Simulation summary

Co3Ge2SSe (R3m)
functional: PBEsol
remark: doubtful: the cell and its end members may not have kept one structure
energy relative to the composition-weighted average of Co3Ge2Se2 and Co3Ge2S2 in their R-3m forms: -1.679 meV atom⁻¹